Simulation summary

interstitial H near the interface of HfO2/SiO2 on Si(110), 1.7 Å into the amorphous HfO2 from interface 3, the second interface of SiO2 with HfO2, bonded to 1 O at charge +1, bonded to 2 Hf at charge -1 / HISS (remark: one site in one model; the same calculation in HSE06 missed its lab check) / Hubbard U of the defect level, U_eff, with q = 0 as the middle charge state: -4.27 eV
N_O defect in amorphous InGaZnO4 with a low mass density of 5.53 g cm⁻³, O site with Zn–O = 1.96 Å and In–O = 2.05, 2.07 Å before defect formation / r²SCAN (remark: a learned potential made the glass; not checked against measurements, and a related check on crystals missed; a single hole may be bound too weakly; one site in one model; includes a lasting rearrangement of the glass; the holes would rather be in the valence band) / correlation energy U: 0.98 eV
V_O defect in the interface region of a-ZrO2 on a-Al2O3, interface 2, depth 1.7 Å into a-ZrO2, CN(Al) = 1, CN(Zr) = 2 / HISS (remark: one site in one model; a nearby site is lower; a lower state of another sort isn't counted; includes a wider rearrangement of the stack; the carrier is trapped on other atoms nearby; not converged with the cell's size; a lower structure may be missing; the same calculation in HSE06 missed its lab check) / Hubbard U of the defect level, U_eff, with q = +1 as the middle charge state: 0.94 eV
O-O dimer formed by self-trapped holes (peroxide, defect charge +2) in an amorphous oxide with cation ratio In:Ga:Zn = 2:1:1, in the few-Å vicinity of a VBM O atom, initially threefold coordinated (Ga 1.94 Å, Zn 1.95 Å, In 2.06 Å) / r²SCAN (remark: a learned potential made the glass; not checked against measurements, and a related check on crystals missed; a single hole may be bound too weakly; one site in one model) / correlation energy U: -0.40 eV
molecular O2 at an interstitial site in a-Ga2O3, at a void-edge site hosting molecular O2 (S = 1) at q = 0, neither O coordinated to a metal / DD-PBE0 (remark: a learned potential made the glass; not checked against measurements, and a related check on crystals missed; one site in one model) / correlation energy U: -0.08 eV
N on O's site in amorphous In-Ga-Zn oxide (In:Ga:Zn = 1:1:4), at an O site originally bonded to Ga at 1.84 Å, Zn at 1.99 Å, In at 2.18 Å, Zn at 2.25 Å / HSE (remark: a learned potential made the glass; not checked against measurements, and a related check on crystals missed; a single hole may be bound too weakly; one site in one model) / correlation energy U: 0.27 eV
interstitial O in amorphous In-Zn oxide (In:Zn = 2:1), at a site where it rests at charge 0 as a peroxide ion, with O bonded to Zn at 2.02 Å, In at 2.31 Å, and O bonded to In at 2.12 Å, Zn at 2.15 Å, Zn at 2.16 Å / HISS (remark: a learned potential made the glass; not checked against measurements, and a related check on crystals missed; a single hole may be bound too weakly; one site in one model; a lower form of another sort isn't counted) / correlation energy U: -1.43 eV
N on O's site in amorphous In-Ga-Zn oxide (In:Ga:Zn = 1:1:2), at an O site originally bonded to Ga at 1.79 Å, Ga at 1.85 Å, Zn at 1.94 Å / r²SCAN (remark: a learned potential made the glass; not checked against measurements, and a related check on crystals missed; a single hole may be bound too weakly; one site in one model) / correlation energy U: -0.21 eV
interstitial O in amorphous In2O3, at a site where it rests at charge 0 as a peroxide ion, with O bonded to In at 2.13 Å, and O bonded to In at 2.11 Å, In at 2.17 Å / r²SCAN (remark: a learned potential made the glass; not checked against measurements, and a related check on crystals missed; a single hole may be bound too weakly; one site in one model; includes a lasting rearrangement of the glass) / correlation energy U: -0.39 eV
N-doped amorphous In-Ga-O (one N_O, In:Ga = 3:1), site: O, original bonds: O–Ga 1.81 Å, O–Ga 1.99 Å, O–In 2.10 Å / DD-PBE0 (remark: a learned potential made the glass; not checked against measurements, and a related check on crystals missed; a single hole may be bound too weakly; one site in one model; includes a lasting rearrangement of the glass) / correlation energy U: -0.83 eV
amorphous indium gallium oxide (In:Ga = 2:1 in atomic ratio) with interstitial oxygen, site that forms a peroxide in charge state 0, with O–In bond lengths of 2.12 and 2.19 Å for one O and 2.22, 2.25 and 2.35 Å for the other / HSE06 (relaxed in HSE06) (remark: a learned potential made the glass; not checked against measurements, and a related check on crystals missed; one site in one model) / correlation energy U: -1.39 eV
interstitial H near the interface of pseudomorphic Si on Si0.75Ge0.25(001), 8.2 Å into the Si0.75Ge0.25 from interface 1, bonded to 2 Si at charge +1, bonded to 1 Si at charge -1 / HSE (remark: one site in one model; this method missed its lab check) / Hubbard U of the defect level, U_eff, with q = 0 as the middle charge state: -0.46 eV